We ran DFT (r2SCAN) on Sr5Nb5O17 (Pnnm) and found that its colour parameter L* is 40, its a* is -1, its CIELAB b* is -6 and its C* (CIELAB color) is 6.
When MnSbTe4 (C2/m) is calculated with r²SCAN+rVV10, the n(Mn 3d) per atom summed over filled states is 5.5, the occupied Mn 3d band center relative to the Fermi level is -3.31 eV, the n(Sb 5s) per atom summed over filled states is 1.8, the occupied Sb 5s band center relative to the Fermi level is -9.29 eV, the n(Sb 5p) per atom summed over filled states is 2.9 and the n(Te 5s) per atom summed over filled states is 1.9.
When VCoNi6 (Amm2) is calculated with DFT (r2SCAN), the bulk resistivity times mean free path along the axis where the product is largest is 13.2 ×10⁻¹⁶ Ω m² and the current spin polarization is 11 %.
We ran r²SCAN shifted to the HSE06 gap on LiGeTaO5 (P21/c) and found that its long-wavelength refractive index is 1.86, its ε∞ is 3.45, its real part of the complex refractive index at 589 nm is 1.89, its long-wavelength Δn is 0.080, its birefringence at 589 nm is 0.088 and its Abbe coefficient is 37.
We ran r²SCAN+rVV10 shifted to the HSE06 gap on RbBaUSe4 (I4mm) and found that its ordinary refractive index at 589 nm is 3.67 and its RI at 589 nm (along c) is 2.85.
We ran DFT (r2SCAN) on BaPt2Si2 (Fddd) and found that its ⟨q_Bader⟩(Ba) is 1.34 e, its ⟨q_Bader⟩(Pt) is -1.74 e and its ⟨q_Bader⟩(Si) is 1.07 e.
When Nd3MoO7 (P212121) is calculated with r²SCAN+U, the conduction-band effective mass along a is 2.5 m_e and the electron effective mass along the b axis is 31 m_e.
When ordered RhGe0.75Si0.25 (Pm) is calculated with DFT (r2SCAN), the bulk modulus K is 177 GPa.
When ordered Mg0.5Zn0.5Te (Pnma) is calculated with r²SCAN+rVV10, the theoretical min. direct gap is 2.15 eV and the theoretical band gap in the presence of spin-orbit coupling is 1.93 eV.
We ran DFT (r2SCAN) on Y4PtZn2Al (R-3m) and found that its bulk resistivity times mean free path along the axis where the product is largest is 21.2 ×10⁻¹⁶ Ω m².
We ran DFT (r2SCAN) on MgPd2Ag (P4/mmm) and found that its magnitude of e²qQ/h at the Pd site is 101 MHz, its highest pure quadrupole resonance frequency of palladium is 28.8 MHz, its zz component of the Ag electric-field-gradient tensor in its principal axis system is -3.85 ×10²¹ V/m² and its electric field gradient asymmetry η at the silver nucleus is 0.00.
When CdAl2I8 (C2/m) is calculated with r²SCAN+rVV10, the average QTAIM atomic volume of Cd is 18.8 Å^3, the average QTAIM atomic volume of Al is 6.8 Å^3 and the average QTAIM atomic volume of I is 50.5 Å^3.
We ran DFT (r2SCAN) on TiRhGa5 (P4/mmm) and found that its ε2^inter(0.5 eV) is 28, its ε2^inter(0.75 eV) is 29, its ε2^inter(1 eV) is 21, its ε2^inter(1.25 eV) is 20, its ε2^inter(1.5 eV) is 18 and its ε2^inter(2 eV) is 20.
We ran r²SCAN+rVV10 on GdI2 (P63/mmc) and found that its maximum spin moment within an atomic sphere is 7.41 μB.
We ran r²SCAN+rVV10 shifted to the HSE06 gap on α-hafnium nitride iodide and found that its long-wavelength refractive index is 2.39, its ε∞ is 5.71, its real part of the complex refractive index at 589 nm is 2.52, its long-wavelength Δn is 0.269, its birefringence at 589 nm is 0.344 and its energy at which direct absorption first reaches 1 per micrometre is 2.84 eV.
We ran DFT (r2SCAN) on SrPtF5 (C2/c) and found that its V/N is 17 A^3/atom.